First-principles data

Calculations on Li4TeO5 in P-1, No. 2 with PET-MAD corrected by r2SCAN, by classical dynamics (remark: an upper limit) yield a log10 Li self-diffusivity (or upper limit) in MD simulations with a DFT-corrected force field at T = 600 K and 2% Li-site vacancy concentration of -7.24 cm²/s and a log Li-ion conductivity (or upper bound) at 600 K with 2% Li vacancies of -1.99 log₁₀ of S/cm.
Calculations on a PoOI2(10-3) slab in P21/m, No. 11 with r2SCAN+rVV10 (remark: perhaps lowered by a distortion) yield a surface formation energy of 0.23 J m-2.
With VASP (PBEsol), we obtain for a 4H-SiC sample with 10^20.1 aluminum impurity atoms per cubic centimeter, grown at an anion share of 0.8 and a temperature of 2200 °C a log10 of the hole concentration in cm⁻³ of 19.57, a base-10 logarithm of the compensating charge per cubic centimeter of 16.21 and a chemical-potential supersaturation of -0.583 eV.
With r²SCAN, we obtain for HfO2: monoclinic HfO2 with 2 F and 1 Ti added, and 1 Hf and 1 O removed, structure faf289 an energy difference ΔE with respect to the starting configuration of -0.22 eV.